Computed values

Compound & Case & Method & Remark & Binding energy to the surface (negative if bound) [eV] \\
\hline
hexafluorobutadiene adsorbed on Si0.5Ge0.5(100)-(2×1), with one Cl on each dimer atom & coverage 0.82 per nm², intact & rev-vdW-DF2//r2SCAN+rVV10 & not checked against measurements; one random arrangement of the alloy & -0.26 \\